Computed values

With HSE06 hybrid DFT, we obtain for Ga$_{5}$NPAs$_{3}$ (space group Cm) a cell parameter a of 12.66 Å, a cell parameter along the b axis of 3.831 Å, a unit cell dimension c of 9.352 Å, a ρ of 5.234 g/cm3, an average nearest-neighbor distance of 2.237 Å and a conventional-cell β of 120.1 degrees. With r2SCAN meta-GGA, we obtain for the (10$\bar{1}$0) surface plane of GaIn$_{2}$N$_{3}$ (space group P$\bar{3}$m1) (5.5 Å film) a specific surface energy of 2.07 J/m2. Calculations on ZnHgMgCdS$_{4}$ (space group C2) with DFT (PBEsol) yield an electron effective mass of 0.15 m_e. Calculations on the (100) surface plane of TiZrSi$_{4}$ (space group Pmma) (7.2 Å film) with DFT (PBEsol) yield an E$_{vac}$ − E$_{F}$ of 4.36 eV.